{"compound": "monoclinic Sn₂ZrHfS₈", "space_group": "C2/m", "system": "selenium replacing sulfur (next to 1 Hf, 1 Sn and 1 Zr), 1 in 16", "method": "PET-OMAD-S+D3(BJ) (machine-learned potential)", "substitutional energy [eV]": 0.51}
{"compound": "monoclinic B₄P₂AsSb", "space_group": "Cm", "system": "germanium replacing arsenic, 1 in 4", "method": "LDA", "remark": "doubtful: it includes the strain energy of another functional's geometry", "substitutional energy [eV]": 0.80}
{"compound": "stannite Cu2HgSnSe4", "space_group": "I-42m", "system": "Cd substituting for Cu, 1 in 8", "method": "PBEsol", "substitutional energy [eV]": -0.21}
{"compound": "monoclinic BiAg₅Ba₂S₆", "space_group": "C2/m", "system": "phosphorus replacing sulfur (next to 1 Ag, 3 Ba and 2 Bi), 1 in 18", "method": "GAM", "remark": "doubtful: it includes the strain energy of another functional's geometry", "substitutional energy [eV]": 2.19}
{"compound": "AlB2-type MgB₂", "system": "zinc replacing magnesium, 1 in 24", "method": "LDA", "remark": "doubtful: it includes the strain energy of another functional's geometry", "substitutional energy [eV]": 1.11}
{"compound": "tetragonal Y₄CSn₂", "space_group": "I4/mmm", "system": "gallium replacing tin, 1 in 10", "method": "LDA", "remark": "doubtful: it includes the strain energy of another functional's geometry", "substitutional energy [eV]": 1.13}
{"compound": "trigonal InPd₂S₃", "space_group": "P3̄m1", "system": "carbon replacing sulfur, 1 in 18", "method": "r²SCAN+SOC", "remark": "doubtful: it includes the strain energy of another functional's geometry", "substitutional energy [eV]": 3.53}
{"compound": "rhombohedral CrV₃Zr₂", "space_group": "R3̄m", "system": "hafnium replacing zirconium, 1 in 8", "method": "PET-MAD-S 1.6 (machine-learned potential)", "substitutional energy [eV]": -0.06}